β-Si3N4(0001) with 6.0 NH2 and 6.0 NH per nm², gain peak (mostly the N-H stretch of hydrogen-bonded NH2 bonded to Hf and Si) in the infrared difference spectrum (after less before, reacting groups only, field normal to the surface, 20 cm-1 line width) of the step N-HfCl3* + NH3 → N-HfCl2(NH2)* + HCl (earlier: HfCl4 binds at N-H and loses Cl as HCl), 1.5 nm² cell | r²SCAN+rVV10 (remark: not checked against measurements; the product may have lower forms) | IR intensity gain per cell, expressed as a single line of equal peak height 19 km/mol
Si(100)-(2×1), with one H on each dimer atom, gain peak (mostly the umbrella of CH3 bonded to Al) in the infrared difference spectrum (after less before, reacting groups only, field normal to the surface, 20 cm-1 line width) of the step Si-H* + AlMe3 → Si-AlMe2* + CH4, 1.2 nm² cell | r²SCAN+rVV10 (remark: not checked against measurements; this method's intensities are noisy on Si and Ge, and weak ones by twofold or more; the product may have lower forms) | IR intensity gain per cell, expressed as a single line of equal peak height 12 km/mol
α-cristobalite SiO2(101) surface with 4.9 single silanol groups per nm², gain peak (mostly the Si-H stretch of SiH2 bonded to two O; the lower in wavenumber of 2 such) in the infrared difference spectrum (after less before, reacting groups only, field normal to the surface, 20 cm-1 line width) of the step O-SiH3* + H2O → O-SiH2(OH)* + H2 (earlier: SiH3(NiPr2) binds at O-H and loses NiPr2 as HNiPr2), in-plane cell area of 1.6 nm² | r²SCAN+rVV10 (remark: not checked against measurements; the product may have lower forms) | IR intensity gain per cell, expressed as a single line of equal peak height 4.0 km/mol
hydroxylated (-111)-oriented monoclinic HfO2 surface with 2.3 × 10¹⁴ terminal and 2.3 × 10¹⁴ bridging OH per cm², gain peak (mostly the O-H stretch of weakly hydrogen-bonded OH bonded to two Hf) in the infrared difference spectrum (after less before, reacting groups only, field normal to the surface, 20 cm-1 line width) of the step OH* + aniline → NHPh* + H2O, in-plane cell area of 1.3 nm² | r²SCAN+rVV10 (remark: not checked against measurements; the product may have lower forms) | IR intensity gain per cell, expressed as a single line of equal peak height 28 km/mol
hydroxylated α-Al2O3(0001), with 15.3 bridging OH per nm², gain peak (mostly the umbrella of CH3 bonded to Si) in the infrared difference spectrum (after less before, reacting groups only, field normal to the surface, 20 cm-1 line width) of the step O-H* + SiMe3(NMe2) → O-SiMe3* + HNMe2, 1.4 nm² cell | r²SCAN+rVV10 (remark: not checked against measurements; the product may have lower forms) | IR intensity gain per cell, expressed as a single line of equal peak height 26 km/mol
bare AlN(10-10), gain peak (mostly the symmetric C-H stretch of CH3 bonded to Si) in the infrared difference spectrum (after less before, reacting groups only, field normal to the surface, 20 cm-1 line width) of the step SiMe3(NMe2) → SiMe3* + NMe2*, 0.9 nm² cell | r²SCAN+rVV10 (remark: not checked against measurements; the product may have lower forms) | IR intensity gain per cell, expressed as a single line of equal peak height 18 km/mol